Computed values

With r²SCAN+rVV10, we obtain for YScTe3 [R-3] a formation energy of -1.51 eV/atom.
Calculations on Cu2ZnGeS4 [P-42m] with DFT-r2SCAN yield a formation energy of -0.55 eV/atom.
With r²SCAN+rVV10, we obtain for ZnSeF6 [#62] a formation energy of -2.07 eV/atom.
Calculations on LiZn2CoMn2O8 [P43212] with r²SCAN+U yield a formation energy of -1.82 eV/atom.
Calculations on Cd2SeI2 [#119] with r²SCAN+D4 yield a formation energy of -0.72 eV/atom.
Calculations on tetragonal BaO2 with DFT-r2SCAN yield a formation energy of -2.09 eV/atom. When it is measured, the formation enthalpy is -629.7 kJ/mol (298 K).
With DFT-r2SCAN, we obtain for NiAl2O4 [I-42d] a formation energy of -2.71 eV/atom. Experiment gives NiAl2O4 (Fd-3m) a formation enthalpy of -1915.9 kJ/mol, or -2.8367 eV/atom (298 K).
With DFT-r2SCAN, we obtain for AgTiNbO5 [#14] a formation energy of -2.54 eV/atom.
With DFT-r2SCAN, we obtain for LaMoGa [Pmmn] a formation energy of -0.39 eV/atom.
With r²SCAN+U, we obtain for Y2NiSiO6 [Pna21] a formation energy of -3.17 eV/atom.
With r²SCAN+U, we obtain for Fe3GaO6 [#166] a formation energy of -1.70 eV/atom.
With DFT-r2SCAN, we obtain for SrO [#194] a formation energy of -2.89 eV/atom. Experiment gives SrO (Fm-3m) a formation enthalpy of -590.4 kJ/mol (298 K).